Simulation summary

crystal	system	method	remark	result
a-SiO2 (1.4 free OH nm⁻²)	etch step (*O)3Si(OH) + HCl(g) → (*O)2SiCl(OH) + *OH (HCl breaking the Si-O back bond), four-coordinate Si site, Si-O = 1.62/1.64/1.64/1.66 Å in the initial state, 1.66 Å bond dissociates, 1.45 nm² periodic cell	HSE06-D3(BJ)//r2SCAN+rVV10	r2SCAN+rVV10 missed its lab check on barriers; one patch of a glass that a learned potential made; one site of one small amorphous model; other bonds change too; the surface is metastable, as it has a lower form	activation barrier (from the adsorbed state) 1.21 eV; transition-state energy (relative to the separated reactants) 0.73 eV; reverse barrier 2.28 eV; overall barrier (largest rise from any state to a later one) 1.21 eV
otherwise Br-terminated Si(001)-(2×1)	reaction SiH3CH3(g) → SiH2CH3* + H* (dissociative adsorption) at the two atoms of one dimer (bare Si and bare Si), 2.36 nm² simulation cell	r2SCAN+rVV10	this method missed its lab check on barriers	activation barrier (from the adsorbed state) 0.28 eV; transition-state energy (relative to the separated reactants) -0.49 eV; reverse barrier 1.97 eV
otherwise clean Si0.5Ge0.5(001)-2×1, strained to the lattice of Si (−2.0%)	reaction Cl* + H* → HCl(g) (recombinative desorption) at the two atoms of one dimer (Ge-Cl and Ge-H), 2.36 nm² cell	rev-vdW-DF2//r2SCAN+rVV10	r2SCAN+rVV10 missed its lab check on barriers; one random arrangement of the alloy; the reference surface relaxed to a lower form	activation barrier 1.49 eV; reverse barrier (from the adsorbed products) 0.12 eV; overall barrier (largest rise from any state to a later one, desorption included) 1.52 eV
bare monoclinic HfO2(-111)	etch step *Hf + *OH + HBr(g) → *Hf-Br + H2O(g) (HBr turning OH into H2O; once the site has reacted with 1 HBr), 1.31 nm² cell	ωB97M-V//r2SCAN+rVV10	not checked against measurements	activation barrier (from the adsorbed state) 0.21 eV; transition-state energy (relative to the separated reactants) -0.27 eV; reverse barrier (from the adsorbed products) 0.55 eV